Computed values

When ordered HgS0.5Te0.5 [P-4m2] (+1.5% uniaxial strain along [001]) is calculated with r2SCAN+rVV10, the E(ε) − E(0) is 0.449 meV per atom and the uniaxial stress σ (positive in tension) is 0.330 GPa.
When InGa6AlN8 [Pm] (+1% biaxial strain in the (010) plane) is calculated with GFN1-xTB (tight binding), the E(ε) − E(0) is 1.540 meV per atom and the average in-plane stress (tensile positive) is 1.837 GPa.
We ran PET-OMat-S (machine-learned potential) on ordered Zr0.5Ti0.5S2 [I-4m2] (-1% biaxial strain in the (110) plane) and found that its E(ε) − E(0) is 0.965 meV per atom and its average in-plane stress (tensile positive) is -0.678 GPa.
When Ge2ZrTiO6 [R3m] (-2.4% uniaxial strain along [0001]) is calculated with optB88-vdW, the E(ε) − E(0) is 2.646 meV per atom and the uniaxial stress σ (positive in tension) is -2.721 GPa.
We ran MACE-MPA-0 (machine-learned potential) on VSbO5 [Amm2] (+2.25% shear strain between [001] and [010]) and found that its E(ε) − E(0) is 0.240 meV per atom and its τ_shear is 0.234 GPa.
When SrCaNCl [R3m] (+2.4% biaxial strain in the (0001) plane) is calculated with PBEsol, the E(ε) − E(0) is 9.525 meV per atom and the average in-plane stress (tensile positive) is 2.997 GPa.
When In3GaS6 [R3] (-1.5% biaxial strain in the (0001) plane) is calculated with MACE-MPA-0 (machine-learned potential), the E(ε) − E(0) is 4.705 meV per atom and the average in-plane stress (tensile positive) is -2.353 GPa.
When β-Si3N4 [P63/m] (-1% uniaxial strain along [0001]) is calculated with SevenNet-0 (machine-learned potential), the E(ε) − E(0) is 1.450 meV per atom and the uniaxial stress σ (positive in tension) is -4.358 GPa.
We ran PET-OMat-S (machine-learned potential) on La2LuAlO6 [R-3] (-0.75% biaxial strain in the (0001) plane) and found that its E(ε) − E(0) is 1.438 meV per atom and its average in-plane stress (tensile positive) is -2.402 GPa.
We ran PBEsol on LaCuOS [P4/nmm] (-1% biaxial strain in the (001) plane) and found that its E(ε) − E(0) is 1.864 meV per atom and its average in-plane stress (tensile positive) is -1.765 GPa.
When Sr2MgMoO6 [I4/m] (-1.2% uniaxial strain along [100]) is calculated with r2SCAN+D3(BJ), the E(ε) − E(0) is 1.203 meV per atom and the uniaxial stress σ (positive in tension) is -2.662 GPa.
We ran SevenNet-0 (machine-learned potential) on Sn7Si [P3m1] (+1.5% biaxial strain in the (0001) plane, other dimensions held) and found that its E(ε) − E(0) is 4.382 meV per atom and its average in-plane stress (tensile positive) is 1.307 GPa.
When Bi4S3Te3 [R3m] (+1.5% biaxial strain in the (001) plane) is calculated with PBE+D3(BJ), the E(ε) − E(0) is 3.229 meV per atom and the average in-plane stress (tensile positive) is 1.166 GPa.
When α-Ca (-2% uniaxial strain along [001]) is calculated with SevenNet-0 (machine-learned potential), the E(ε) − E(0) is 0.633 meV per atom and the uniaxial stress σ (positive in tension) is -0.237 GPa.
We ran MS2 on CaMg2Sb2 [P-3m1] (+1.5% biaxial strain in the (0001) plane) and found that its E(ε) − E(0) is 3.578 meV per atom and its average in-plane stress (tensile positive) is 1.361 GPa.
When InGa4AlN6 [P3m1] (-1% uniaxial strain along [0001]) is calculated with GFN1-xTB (tight binding), the E(ε) − E(0) is 0.684 meV per atom and the uniaxial stress σ (positive in tension) is -1.647 GPa.